DFT results

Crystal; Symmetry; System; Method; Remark; Surface formation energy [J/m^2]
Pd4BiAs3; Imm2, No. 44; (010) face, 18.0-Å-thick slab; optB88-vdW; doubtful: it includes the strain energy of another functional's geometry; 1.11